Computed values

At the r2SCAN, of the electrons alone, at long wavelengths level, NaAuTe (space group #63) shows a double refraction of 0.530 and a refractive index of 2.588.